Calculated properties

barium tin fluoride (BaSnF₆) [No. 225], biaxial ε_∥ = -0.8%, (001) plane by PET-MAD-S 1.6 (machine-learned potential) → lowest zone-center optical phonon frequency (negative if imaginary) -34.52 cm-1
La₂PdZnAs₂O₂ [No. 115], uniaxial strain ∥ [100]: +1.6% by r²SCAN → lowest zone-center optical phonon frequency (negative if imaginary) 47.20 cm-1